| Compound | System | Method | Remark | Standard reduction potential vs. SHE [V] |
|---|---|---|---|---|
| the aqueous half-reaction [RuF2(H2O)4]⁺ + e⁻ ⇌ [RuF2(H2O)4] | - | LC-ωPBE-D3(BJ)/SMD//B3LYP-D4 with no outer waters and a literature proton hydration energy | the same calculation in ωB97M-V/SMD missed its lab check; the method's mean absolute error on like measurements is 0.44 V | -0.45 |
| aqueous half-reaction [Co(C2H4NO2)(H2O)4]²⁺ + e⁻ ⇌ [Co(C2H4NO2)(H2O)4]⁺ | ligand, in any protonation state: glycinate | ωB97M-V/SMD//B3LYP-D4 with 12 explicit outer waters | the method's mean absolute error on like measurements is 0.19 V | 1.15 |
| aqueous half-reaction [Cu(OH)3(H2O)]⁻ + H⁺ + e⁻ ⇌ [Cu(OH)2]⁻ + 2 H2O | - | PBE0-D3(BJ)/SMD//B3LYP-D4 with no outer waters | the same calculation in ωB97M-V/SMD missed its lab check; the method's mean absolute error on like measurements is 0.38 V | 1.05 |
| the aqueous half-reaction [MoCl3(OH)2(H2O)]⁻ + H⁺ + e⁻ ⇌ [MoCl3(OH)(H2O)2]⁻ | - | PBE0-D3(BJ)/SMD//B3LYP-D4 with no outer waters | the same calculation in ωB97M-V/SMD missed its lab check; the method's mean absolute error on like measurements is 0.38 V | -0.07 |
| aqueous half-reaction [Sb(OH)4(H2O)2]⁺ + 2 H⁺ + 2 e⁻ ⇌ [Sb(OH)2(H2O)2]⁺ + 2 H2O | - | PBE0-D3(BJ)/SMD//B3LYP-D4 with 12 explicit outer waters | the method's mean absolute error on like measurements is 0.19 V | 0.71 |
| aqueous half-reaction [Cu(C2H4N4)(H2O)5]²⁺ + e⁻ ⇌ [Cu(C2H4N4)(H2O)2]⁺ + 3 H2O | ligand, in any protonation state: 3-amino-1,2,4-triazole | ωB97M-V/C-PCM//B3LYP-D4 with no outer waters and a literature proton hydration energy | the same calculation in ωB97M-V/SMD missed its lab check | 0.94 |
| aqueous half-reaction [Cu(C2O4)2(H2O)]²⁻ + e⁻ ⇌ [Cu(C2O4)2]³⁻ + H2O | ligand, in any protonation state: oxalate | PBE0-D3(BJ)/SMD//B3LYP-D4 with no outer waters and a literature proton hydration energy | the same calculation in ωB97M-V/SMD missed its lab check; the method's mean absolute error on like measurements is 0.38 V | -0.64 |
| the aqueous half-reaction [Cu(C2H4NO2)2(H2O)] + e⁻ ⇌ [Cu(C2H4NO2)2]⁻ + H2O | ligand, in any protonation state: glycinate | r²SCAN-D4/SMD//B3LYP-D4 with 12 explicit outer waters | the method's mean absolute error on like measurements is 0.30 V | -0.38 |